Calculated properties

When the elementary step Ru(C2H5)* + * → Ru(CH3CH)* + H* on Ru(10-15) is calculated with rev-vdW-DF2 (remark: this method missed its lab check), the transition-state energy relative to the adsorbed reactant is 0.38 eV.
When wurtzite GaN with B on 4.17% of the cation sites ((0001) film at -1% biaxial strain, one quasi-random Ga46B2N48 cell, uniform polarization reversal through the layered hexagonal structure) is calculated with r2SCAN+rVV10 (remark: not checked against measurements), the polarization switching barrier is 584.7 meV per formula unit and the energy difference between the reversed and initial states at fixed dopant positions is 0.0 meV per formula unit.
When the reaction RuO2(μ-O)2* + H2 → (RuO2(μ-O)2·H2)* (with its H-H bond parted) on amorphous Si3N4 with 4.3 NH2 and 4.3 NH per nm², carrying the product of RuO4 → RuO4* (with new covalent bonds) (A = 1.16 nm², P = 10 Pa) is calculated with transition-state theory on r2SCAN+rVV10 (remark: not checked against measurements; a spin crossing wasn't calculated; its edge-sharing tetrahedra may be unusually reactive; one patch of a glass that a learned potential made; the precursor's own reaction is doubtful; the slab has a lower form), the Arrhenius E_a of the reaction from the adsorbed state at 250 °C is 0.69 eV, the log10 of the prefactor of the reaction from the adsorbed state in s⁻¹ at 250 °C is 10.3, the base-10 logarithm of the unimolecular rate constant from the adsorbed state in s⁻¹ at 250 °C is 3.7, the decadic logarithm of the reverse reaction rate constant, k in s⁻¹, at 250 °C is -11.9 and the log10 of the reaction probability per surface collision at 250 °C is -9.3.
We ran DD-PBE0 on r2SCAN geometries on an interstitial Al atom in densified a-SiO2 (q = +3, midgap Fermi level, mean over the most stable site in each supercell) (remark: not checked against measurements; the glass is a bond-switching model) and found that its solution energy relative to an isolated Al atom is -1.76 eV.
When the gas-phase reaction SiF2I2 → SiF2 + I2 is calculated with r2SCAN+rVV10//PBE0-D3(BJ) (remark: not checked against measurements), the molar enthalpy of reaction at 298 K is 301.5 kJ mol⁻¹.
When gaseous Re(O)Me⁺ (quartet, cation of: methyloxorhenium) is calculated with ωB97X-D3(BJ) (remark: a ground state's spin is unsure), the zero-point vibrational energy (ZPVE) is 1.018 eV, the lowest harmonic vibrational wavenumber is 113 cm⁻¹ and the highest harmonic frequency is 3178 cm⁻¹.
We ran LAK on r2SCAN geometries on a Ga atom (neighbours O at 1.80, 1.84 and 1.91 Å; nearest metal Ga at 2.77 Å; 1.78 Å from the defect) with the most spin in its sphere at an O vacancy (charge +1; the missing O was bonded to 3 Ga; nearest metals Ga at 1.7 Å, Ga at 1.8 Å, Ga at 2.3 Å, Ga at 2.7 Å and Ga at 3.4 Å) in amorphous In-Ga oxide (In:Ga = 1:5) (remark: not checked against measurements; a learned potential made the glass; the structure isn't a minimum in HSE06; the isotropic part lacks core polarization; this form is never the stable one in HSE06) and found that its A_iso(⁶⁹Ga) is 1408 MHz, its smallest-magnitude ⁶⁹Ga A-tensor principal value is 1348 MHz, its ⁶⁹Ga hyperfine tensor eigenvalue of second-largest magnitude is 1351 MHz and its principal ⁶⁹Ga HFCC (largest in magnitude) is 1524 MHz.
When L12 TaIr3 (Pm-3m) (Fuchs–Sondheimer p = 0, no grain-boundary scattering, averaged over orientations) is calculated with r2SCAN + a Boltzmann size-effect model (remark: not checked against measurements; its bulk resistivity comes from a calculation that missed its lab check), the 295 K resistivity of a 5 nm-thick film is 20.5 uOhm cm, the 295 K resistivity of a 10 nm-thick film is 14.6 uOhm cm, the 295 K resistivity of a 20 nm-thick film is 11.3 uOhm cm and the 295 K resistivity of a 50 nm-thick film is 9.14 uOhm cm.